tetragonal K1 Na3 O2 in #115 by r2SCAN meta-GGA → mean electron mass 0.38 m_e
MAX-phase Nb₂GaC, (10-10) in-plane biaxial strain of +2.4% by r2SCAN meta-GGA → volume 15 Å³/atom
Hg2Cd3S4Se in R3m by r2SCAN meta-GGA (remark: doubtful: the gap is so narrow that the bands may be inverted) → hole mass (harmonic mean over directions) 0.155 m_e
tetragonal Cl5 Cs2 Ge1 I1 in #107 by PBEsol+D3 → energy of formation -1.6 eV/atom
tetragonal Mg1 Pt2 Ta1 in #123 by HSE06 hybrid DFT → density of states within about 0.2 eV of the Fermi level 0.252 states/eV per atom, mean Fermi velocity 9.357 10⁵ m/s
cubic Ag3 As1 Se4 in #215, (111) in-plane biaxial strain of -2.4% by r2SCAN meta-GGA (remark: without LO-TO splitting) → top optical phonon 240 cm-1
tetragonal Fe1 V5 in #123 by GGA-PBEsol → density of states within about 0.2 eV of the Fermi level 0.947 states/eV per atom, shear modulus (Hill average) 65.85 GPa, Young's modulus (Hill average) 179.5 GPa, elastic constant C11 332.0 GPa, elastic constant C12 175.5 GPa, elastic constant C13 152.3 GPa
cubic Ba1 Ca3 Se4 in #221 by PET-OMAD-S (machine-learned potential) → transverse speed of sound in a polycrystal 2.597 km/s, elastic Debye temperature 281.5 K